W₅Mo₂ (R-3m, #166), W(Mo)⁰ defect, supercell size: 28 atoms, chemical potential limit: W-rich; DFT-HSE06 (remark: doubtful: it includes the strain energy of another functional's geometry); ΔEf: 0.0 eV